According to GGA-PBEsol, MnInV2O8 (space group C2/m) (remark: doubtful: it includes the strain energy of another functional's geometry) has a formation energy of -2.09 eV/atom.

At the SevenNet-0 (machine-learned potential) level, PtNiSi (space group No. 119) shows a formation energy of -0.61 eV/atom.

At the MACE-MPA-0 (machine-learned potential) level, ordered Ta0.5Nb0.5As0.5P0.5 (space group No. 156) shows a formation energy of -0.75 eV/atom.

According to LDA, ordered ZnS0.8Se0.2 (space group No. 44) (remark: doubtful: it includes the strain energy of another functional's geometry) has a formation energy of -0.83 eV/atom.